At the DFT-PBEsol level, K1 La1 O6 Ti2 in I4̄2m (remark: without LO-TO splitting) shows a maximum zone-center phonon frequency (no LO-TO splitting) of 803 cm-1.

According to PET-OMat-S (machine-learned potential), Ag4 O4 W1 in I4/mmm (remark: without LO-TO splitting) has a maximum zone-center phonon frequency (no LO-TO splitting) of 750 cm-1.

At the PET-OMAD-S (machine-learned potential) level, Al1 Ga1 Ti2 in Pmmm (remark: without LO-TO splitting) shows a maximum zone-center phonon frequency (no LO-TO splitting) of 317 cm-1.

According to PET-OMAD-S (machine-learned potential), Ti2HfCN2 in I4/mmm (remark: without LO-TO splitting) has a maximum zone-center phonon frequency (no LO-TO splitting) of 668 cm-1.

According to PBE+D3(BJ), Re1 S1 Te1 in P6₃mc (remark: without LO-TO splitting) has a maximum zone-center phonon frequency (no LO-TO splitting) of 379 cm-1.

According to DFT-PBEsol, Al5 Ni4 Pt1 in P4/mmm (remark: without LO-TO splitting) has a maximum zone-center phonon frequency (no LO-TO splitting) of 370 cm-1.

According to DFT-PBEsol, Ga2 N5 Sc3 in C2/m (remark: without LO-TO splitting) has a maximum zone-center phonon frequency (no LO-TO splitting) of 661 cm-1.

At the DFT-PBEsol level, Al1 Ga4 P5 in I4̄m2 (remark: without LO-TO splitting) shows a maximum zone-center phonon frequency (no LO-TO splitting) of 455 cm-1.